Computed values

ordered Hf0.5Zr0.5O2 (Pc), H(i)-Al(Zr), N↑ − N↓ equivalent to 0 μB at q = 0 and 1 μB at q = -1 by HSE06 hybrid DFT (remark: one charge is never the lowest (negative U)) -> (0/-) CTL above the VBM 5.38 eV, (0/-) CTL below the CBM 0.24 eV
Al8SbAs7 (F-43m), Cr on Al's site, an ordered alloy, on the 16e site with 3 As + 1 Sb neighbours at a mean 2.49 Å by r²SCAN with HSE06 band edges (remark: less sure for a partly filled d or f shell; this method missed its lab check) -> (+/0) CTL above the VBM 0.45 eV, (+/0) CTL below the CBM 1.21 eV, (0/-) CTL above the VBM 1.17 eV, (0/-) CTL below the CBM 0.48 eV
Sb-doped Zn2SnO4 (P4122), 6.25% Sb_Zn, 1.5×10²¹ cm⁻³, dopants: neutral and periodic, site neighbors: 4 O, lattice: undoped r2SCAN, site symmetry: 2, SOC: off by LAK on r²SCAN geometries (remark: not checked against measurements) -> theoretical average energy of the dopant-induced band in the gap above E_v 1.08 eV, theoretical offset from the valence band maximum to the bottom of the in-gap dopant band 0.73 eV, theoretical upper edge of the in-gap impurity band relative to the VBM 1.16 eV, fractional occupation of the impurity band in the band gap 100 %, percentage antimony character of the dopant-induced band in the gap 29 %, weight of the in-gap impurity band on the neighbors of Sb 47 %
SiH4* decomposition to SiH3* and H* on the (211) face of iridium carrying 1.6 acetylacetonate groups per square nanometer, 1.82 nm² cell, acac: acetylacetonate by optB88-vdW//rev-vdW-DF2 (remark: the same calculation in rev-vdW-DF2 missed its lab check on clean surfaces' barriers; the layer has a lower arrangement that the search missed; counts from the reactant's rearranged layer; the search may have missed a lower arrangement of the layer; the saddle is mainly another motion than the bond's breaking; further bonds break past the saddle) -> E_a,app (from the gas-phase reactant) 0.14 eV
the reaction CH3CH2OH* → CH3CH2O* + H* on Ru(0001) precovered with 1.3 dmpd per nm², 1.59 nm² cell, dmpd: 2,4-dimethylpentadienyl by harmonic transition-state theory on RPBE//rev-vdW-DF2 (remark: the reactant is unbound in this method, so this means little) -> lg(k_fwd/s⁻¹) at 200 °C 7.4, lg(k_fwd/s⁻¹) at 300 °C 8.4, lg(k_fwd/s⁻¹) at 400 °C 9.1
baddeleyite-type HfO2, Zr(Hf)-Si(Hf), charge +1, spin 1/2, about C1 symmetry, nucleus: Hf with 7 O at 2.02 to 2.27 Å, 2.15 Å from the atom with the most spin by r²SCAN on HSE06 geometries (remark: the isotropic part lacks core polarization) -> ¹⁷⁷Hf Fermi contact hyperfine interaction -8.59 MHz, ¹⁷⁷Hf dipolar HFC A_dip (A∥ = A_iso + 2A_dip) 0.68 MHz
the gas-phase dissociation FeI(CO)3 → Fe(CO)3 + I by CCSD(T)//ωB97X-D3(BJ) (remark: not checked against measurements; some of this molecule's thresholds have a large triples correction; a ground state's spin is unsure; spin-contaminated) -> bond cleavage energy at 0 K 2.54 eV
SiHCl2 adsorbed on Ni/Si-terminated NiSi(111) precovered with 1.9 dmap per nm², 1.54 nm² cell, dmap: 1-dimethylamino-2-propoxide by RPBE//rev-vdW-DF2 (remark: the same calculation in rev-vdW-DF2 missed its lab check on clean surfaces; the layer has a lower arrangement that the search missed) -> E_form (ref. HCl(g), SiH4(g), H2(g)) -2.06 eV
Si(111) with a monolayer of H (one on each outermost Si atom), etch step (*Si)SiH2Cl + HF(g) + H2O(g) → *SiH + H2O(g) + SiH2ClF(g) (HF breaking the last Si-Si back bond, with H2O as the proton's relay), 1.15 nm² surface cell by HSE06-D3(BJ)//r²SCAN+rVV10 with a ωB97M-V cluster correction (remark: r2SCAN+rVV10 missed its lab check on barriers) -> relative TS energy (separated reactants = 0) 0.51 eV
gallium-doped Hf0.5Zr0.5O2, antipolar orthorhombic phase (Pbca), 12.5% of cation sites doped, 3.12% of oxygen sites vacant as compensation, in-plane lattice fixed to the polar phase's (111) plane at +2% biaxial strain, most stable orientation of this phase, one Hf14Zr14Ga4O62 special quasirandom structure by DFT (PBEsol) (remark: not checked against measurements; the polar phase is strongly distorted) -> energy above the polar Pca2_1 film 39.6 meV per formula unit
gaseous SiF3(NEt2), name: (diethylamino)trifluorosilane by G0W0@ωB97X-D3(BJ)//ωB97X-D3(BJ) -> ionization energy of occupied level 1, counted from the highest, degenerate levels grouped 9.5 eV, ionization energy of occupied level 2, counted from the highest, degenerate levels grouped 12.5 eV, ionization energy of occupied level 3, counted from the highest, degenerate levels grouped 12.9 eV, ionization energy of occupied level 4, counted from the highest, degenerate levels grouped 13.5 eV, ionization energy of occupied level 5, counted from the highest, degenerate levels grouped 13.6 eV, ionization energy of occupied level 6, counted from the highest, degenerate levels grouped 13.9 eV
β-Si3N4(0001) with NH2 and NH coverages of 6.0 and 6.0 nm⁻², band of the symmetric N-H stretch of NH2 bonded to Si (one mode per cell) at the reacting site after the step N-H* + HfI4 → N-HfI3* + HI, cell area 1.5 nm² by r²SCAN+rVV10 (remark: such values missed their lab check in r2SCAN+rVV10; the product may have lower forms) -> harmonic wavenumber 3498 cm⁻¹, Morse estimate of the anharmonic vibrational wave number 3341 cm⁻¹, harmonic freq. (deuterated, H → D) 2530 cm⁻¹